First-principles data

According to PBE+U, trirutile cobalt tantalate has a formation energy of -2.92 eV per atom.